Al3CuSc2 in P-6m2, #187 / PBEsol / ρ_0λ within the basal plane: 14.71 10⁻¹⁶ Ω m² / ρ_0λ along c: 11.13 10⁻¹⁶ Ω m² / ν_VRH: 0.216 / longitudinal wave speed c_L in a polycrystal: 6.865 km/s / transverse elastic wave velocity in the polycrystal: 4.133 km/s / Θ_D (elastic): 527.4 K
V3W in P4/mmm / PBEsol / ρ_0λ within the basal plane: 4.382 10⁻¹⁶ Ω m² / ρ_0λ along c: 4.168 10⁻¹⁶ Ω m²
HfZrZn in P63/mmc / PBEsol / ρ_0λ within the basal plane: 12.58 10⁻¹⁶ Ω m² / ρ_0λ along c: 9.146 10⁻¹⁶ Ω m² / ν_VRH: 0.331 / longitudinal wave speed c_L in a polycrystal: 4.143 km/s / transverse elastic wave velocity in the polycrystal: 2.084 km/s / Θ_D (elastic): 260.9 K
InRu2W in P4/mmm, #123 / r²SCAN / ρ_0λ within the basal plane: 8.050 10⁻¹⁶ Ω m² / ρ_0λ along c: 7.626 10⁻¹⁶ Ω m²
AlAuNb in P-6m2, #187, in the unit cell of HfAuAl / PBEsol / ρ_0λ within the basal plane: 20.61 10⁻¹⁶ Ω m² / ρ_0λ along c: 18.91 10⁻¹⁶ Ω m²
TiWTa4 in P4/mmm, #123 / PBEsol / ρ_0λ within the basal plane: 4.610 10⁻¹⁶ Ω m² / ρ_0λ along c: 7.299 10⁻¹⁶ Ω m² / ν_VRH: 0.381 / longitudinal wave speed c_L in a polycrystal: 4.179 km/s / transverse elastic wave velocity in the polycrystal: 1.835 km/s / Θ_D (elastic): 239.7 K
ZnNb2Hf2 in I4/mmm, #139 / PBEsol / ρ_0λ within the basal plane: 6.018 10⁻¹⁶ Ω m² / ρ_0λ along c: 20.48 10⁻¹⁶ Ω m² / ν_VRH: 0.328 / longitudinal wave speed c_L in a polycrystal: 4.306 km/s / transverse elastic wave velocity in the polycrystal: 2.177 km/s / Θ_D (elastic): 275.9 K
ZrCuAl in P63/mmc / PBEsol / ρ_0λ within the basal plane: 15.70 10⁻¹⁶ Ω m² / ρ_0λ along c: 7.527 10⁻¹⁶ Ω m² / ν_VRH: 0.280 / longitudinal wave speed c_L in a polycrystal: 5.888 km/s / transverse elastic wave velocity in the polycrystal: 3.255 km/s / Θ_D (elastic): 424.5 K
Zr2HfTi in P4/mmm, #123, in the unit cell of ScHfZr2 / r²SCAN / ρ_0λ within the basal plane: 7.098 10⁻¹⁶ Ω m² / ρ_0λ along c: 7.318 10⁻¹⁶ Ω m²
SnAgY2 in P4/mmm, #123 / GAM (remark: doubtful: it relaxed to a cell whose proportions differ from the given one's by over 8%) / ρ_0λ within the basal plane: 16.88 10⁻¹⁶ Ω m² / ρ_0λ along c: 21.07 10⁻¹⁶ Ω m²
NiAu2Ba in R-3m, #166 / r²SCAN / ρ_0λ within the basal plane: 10.46 10⁻¹⁶ Ω m² / ρ_0λ along c: 53.43 10⁻¹⁶ Ω m²
InIr2Ti in P4/mmm, #123 / r²SCAN / ρ_0λ within the basal plane: 58.34 10⁻¹⁶ Ω m² / ρ_0λ along c: 6.040 10⁻¹⁶ Ω m²
Al2Sc in P6/mmm, #191 / r²SCAN / ρ_0λ within the basal plane: 22.10 10⁻¹⁶ Ω m² / ρ_0λ along c: 10.20 10⁻¹⁶ Ω m²
Sc2SbTe in R-3m, #166 / SOGGA / ρ_0λ within the basal plane: 15.61 10⁻¹⁶ Ω m² / ρ_0λ along c: 16.57 10⁻¹⁶ Ω m²
Rh2Ir in P-3m1, #164 / r²SCAN / ρ_0λ within the basal plane: 3.637 10⁻¹⁶ Ω m² / ρ_0λ along c: 4.411 10⁻¹⁶ Ω m²
CuO in P42/mmc / r²SCAN / ρ_0λ within the basal plane: 16.03 10⁻¹⁶ Ω m² / ρ_0λ along c: 8.052 10⁻¹⁶ Ω m²
Ba-I, (001)-plane biaxial strain: +3%, cell clamped out of plane / r2SCAN+D3(BJ)-ATM / ρ_0λ within the basal plane: 26.81 10⁻¹⁶ Ω m² / ρ_0λ along c: 28.23 10⁻¹⁶ Ω m² / strain-induced change in total energy: 6.221 meV atom⁻¹ / ⟨σ_∥⟩ (tension positive): 0.509 GPa
RuB in I41md, #109 / r²SCAN / ρ_0λ within the basal plane: 9.749 10⁻¹⁶ Ω m² / ρ_0λ along c: 10.15 10⁻¹⁶ Ω m² / relative energy E_rel (reference: P-6m2 structure): 78.49 meV atom⁻¹
tetragonal GeP / optB88-vdW / ρ_0λ within the basal plane: 8.104 10⁻¹⁶ Ω m² / ρ_0λ along c: 76.38 10⁻¹⁶ Ω m²
Sn2Hf in I4/mmm, #139, in the unit cell of NbSn2 / BEEF-vdW / ρ_0λ within the basal plane: 8.995 10⁻¹⁶ Ω m² / ρ_0λ along c: 9.108 10⁻¹⁶ Ω m²
ZnV2N in R-3m, #166, in the unit cell of Ti2ZnN / r²SCAN / ρ_0λ within the basal plane: 13.51 10⁻¹⁶ Ω m² / ρ_0λ along c: 10.06 10⁻¹⁶ Ω m²
BaCuGe in P-6m2 / PBEsol / ρ_0λ within the basal plane: 11.78 10⁻¹⁶ Ω m²
9R Cu / r²SCAN / ρ_0λ within the basal plane: 6.712 10⁻¹⁶ Ω m² / ρ_0λ along c: 7.099 10⁻¹⁶ Ω m² / energy relative to fcc: 3.83 meV atom⁻¹
SrAgZnGa in R3m / PBEsol / ρ_0λ within the basal plane: 11.62 10⁻¹⁶ Ω m² / ν_VRH: 0.299 / longitudinal wave speed c_L in a polycrystal: 3.578 km/s / transverse elastic wave velocity in the polycrystal: 1.916 km/s / Θ_D (elastic): 223.7 K
cubic ReO3 in Pm-3m, +0.5% uniaxial strain along [111] / r2SCAN+D3(BJ)-ATM / ρ_0λ within the basal plane: 13.09 10⁻¹⁶ Ω m² / ρ_0λ along c: 12.82 10⁻¹⁶ Ω m² / strain-induced change in total energy: 0.211 meV atom⁻¹ / applied uniaxial stress (σ > 0 for tension): 1.022 GPa
ZnPdRhHf in I-4m2, #119, in the unit cell of HfRhNiZn / r²SCAN / ρ_0λ within the basal plane: 44.46 10⁻¹⁶ Ω m² / ρ_0λ along c: 5.771 10⁻¹⁶ Ω m²
InAg2Ta in P4mm, #99 / r²SCAN / ρ_0λ within the basal plane: 13.09 10⁻¹⁶ Ω m² / ρ_0λ along c: 20.40 10⁻¹⁶ Ω m²
InPt2Mg in P4/mmm, #123 / PBEsol / ρ_0λ within the basal plane: 17.02 10⁻¹⁶ Ω m² / ρ_0λ along c: 7.390 10⁻¹⁶ Ω m² / ν_VRH: 0.324 / longitudinal wave speed c_L in a polycrystal: 4.226 km/s / transverse elastic wave velocity in the polycrystal: 2.157 km/s / Θ_D (elastic): 283.9 K
InZnCa in I4/mmm, #139 / PBEsol / ρ_0λ within the basal plane: 15.17 10⁻¹⁶ Ω m² / ρ_0λ along c: 22.09 10⁻¹⁶ Ω m² / ν_VRH: 0.249 / longitudinal wave speed c_L in a polycrystal: 3.886 km/s / transverse elastic wave velocity in the polycrystal: 2.247 km/s / Θ_D (elastic): 256.6 K
CuZr2Sc2 in I4/mmm, #139 / PBEsol / ρ_0λ within the basal plane: 9.479 10⁻¹⁶ Ω m² / ρ_0λ along c: 13.77 10⁻¹⁶ Ω m² / ν_VRH: 0.314 / longitudinal wave speed c_L in a polycrystal: 4.918 km/s / transverse elastic wave velocity in the polycrystal: 2.562 km/s / Θ_D (elastic): 313.7 K
Zr2N in P-3m1 / BEEF-vdW / ρ_0λ within the basal plane: 10.62 10⁻¹⁶ Ω m² / ρ_0λ along c: 8.945 10⁻¹⁶ Ω m²
Nb2Ta2CN in P-3m1, #164 / PBEsol / ρ_0λ within the basal plane: 12.20 10⁻¹⁶ Ω m² / ρ_0λ along c: 10.43 10⁻¹⁶ Ω m² / ν_VRH: 0.289 / longitudinal wave speed c_L in a polycrystal: 6.071 km/s / transverse elastic wave velocity in the polycrystal: 3.305 km/s / Θ_D (elastic): 460.8 K